Simulation summary

Formula; Space group; Method; Result
PtTeO₄; I4̄; MACE-MPA-0 (machine-learned potential); "G_VRH 15.14 GPa; aggregate Young's modulus Y (VRH) 39.48 GPa; elastic stiffness c11 86.05 GPa; elastic stiffness c12 10.70 GPa; elastic stiffness c13 24.35 GPa; elastic stiffness c33 33.78 GPa"
cadmium zirconium oxide CdZrO₃; Pnma; PBEsol; "G_VRH 72.67 GPa; aggregate Young's modulus Y (VRH) 191.9 GPa; ν (Hill average) 0.321; polycrystalline longitudinal sound velocity 6.410 km s⁻¹; transverse sound velocity vt of the polycrystalline aggregate 3.294 km s⁻¹"
Rh₃Pt₆ZnCd₂ intermetallic; C2/m; MACE-MPA-0 (machine-learned potential); "G_VRH 72.40 GPa; aggregate Young's modulus Y (VRH) 194.2 GPa; ω_max(Γ) of the simulation cell 204.0 cm-1; E_mix (ref. RhPt₂Zn and RhPt₂Cd, both Cmmm) 4.236 meV per atom; ν (Hill average) 0.341; polycrystalline longitudinal sound velocity 4.363 km s⁻¹"
Cu₃PS₄; I4̄2m; PET-OMAD-S (machine-learned potential); "G_VRH 34.22 GPa; aggregate Young's modulus Y (VRH) 91.46 GPa; elastic stiffness c11 121.4 GPa; elastic stiffness c12 78.11 GPa; elastic stiffness c13 79.83 GPa; elastic stiffness c33 119.7 GPa"